Computed values

Q: What does r2SCAN with HSE06 band edges give for Sn on Sb's site in NbSbO4 (space group Pna21) (remark: further charges may be stable)?
A: The PL FWHM (300 K, electron capture, initial charge 0) is 0.63 eV.

Q: What does PBE0 give for the hydrogen-vacancy pair (H_i–v_O) in tetragonal HfSiO4 (space group I4_1/amd) (remark: the atom fills the vacancy)?
A: The binding energy E_b (positive = bound) for v_O^{0} + H_i^{1+} → (v_O–H_i)^{1+} is 2.08 eV.